First-principles data

[LDA on r2SCAN+rVV10 geometries] freestanding rutile-type TiO2 (P42/mnm) nanosheet with (101) faces and a thickness of 6 cation layers, adsorbate-free (remark: not checked against measurements; these methods wrongly put other TiO2 phases below rutile): energy with the rutile-structured bulk (P42/mnm) taken as zero = 354.5 meV per cation